Crystal; Space group; Case; Functional; Remark; Result
orthorhombic Ga4NP3; Pmm2, orthorhombic; germanium-for-phosphorus substitution (GeP) (site 1 of 2), 1 out of 12; PBEsol; -; DOS near E_F (about ±0.4 eV) 0.137 states/eV per atom
orthorhombic Ba3Ga2Si2; Immm, orthorhombic; neutral interstitial argon (Ar(i)), 35 atoms per supercell; optPBE-vdW; -; DOS near E_F (about ±0.4 eV) 0.456 states/eV per atom
tetragonal Si4CGe3; P-4m2, tetragonal; -; rMS-RPBEl; -; DOS near E_F (about ±0.4 eV) 0.067 states/eV per atom
Zr4Nb2Fe3Zn3; C2/m; -; r2SCAN; -; "DOS near E_F (about ±0.4 eV) 0.710 states/eV per atom; spin polarization near the Fermi level 20.13 %; maximum local spin moment 1.842 μ_B"
YScIrNi; F-43m; neutral Ni-on-Ir antisite, 32-atom cell; GAM; -; DOS near E_F (about ±0.4 eV) 0.642 states/eV per atom
LaY2Ni4Zn2; C2/m; -; AM05; -; DOS near E_F (about ±0.4 eV) 0.709 states/eV per atom
tetragonal Pt4GeSi; P4/mmm, tetragonal; -; r2SCAN+SOC; -; DOS near E_F (about ±0.4 eV) 0.266 states/eV per atom
tetragonal indium bismuthide (InBi); I4/m, tetragonal; neutral interstitial hydrogen (H(i)), 24 atoms per supercell; r2SCAN+D3(BJ); -; DOS near E_F (about ±0.4 eV) 0.456 states/eV per atom
mitrofanovite Pt3Te4; R-3m, rhombohedral; gallium-for-platinum substitution (GaPt) (next to 3 Pt and 3 Te), 1 out of 12; r2SCAN; -; DOS near E_F (about ±0.4 eV) 0.338 states/eV per atom
beta-W-type Nb3In; -; gallium-for-indium substitution (GaIn), 1 out of 8; r2SCAN; -; DOS near E_F (about ±0.4 eV) 1.227 states/eV per atom
TaSn3S2Se6; P3m1; -; rev-vdW-DF2; -; DOS near E_F (about ±0.4 eV) 0.221 states/eV per atom
Sc4Ru3Co; Fmmm; -; PBEsol; -; DOS near E_F (about ±0.4 eV) 0.846 states/eV per atom
tetragonal Ni15Sn4Sb; P4/mmm, tetragonal; zinc-for-nickel substitution (ZnNi) (site 5 of 6), with 6.67% zinc; PBEsol; doubtful: the average over energy may be far from the value at the Fermi level itself, and can even change the other way; DOS near E_F (about ±0.4 eV) 0.663 states/eV per atom
hexagonal tricobalt nitride (Co3N); P6322, hexagonal; iron-for-cobalt substitution (FeCo), 1 out of 18; BEEF-vdW; -; "DOS near E_F (about ±0.4 eV) 1.204 states/eV per atom; spin polarization near the Fermi level -49.06 %; net spin magnetic moment per cell 17.37 μ_B; maximum local spin moment 2.122 μ_B"
rhombohedral La6RuIr2Rh; R3, rhombohedral; zirconium-for-lanthanum substitution (ZrLa) (site 2 of 2), 1 out of 18; PBEsol; -; DOS near E_F (about ±0.4 eV) 0.591 states/eV per atom
In2AlSb3; Pmmn; -; r2SCAN; -; DOS near E_F (about ±0.4 eV) 0.296 states/eV per atom